Computed values

Calculations on 2H-tungsten disulfide (space group #194) (scheme: MBD-FI, parts: layers) with HSE06+MBD-FI (on r²SCAN+D4's structures) yield a HSE06+MBD-FI exfoliation energy of 18.6 meV/Å^2.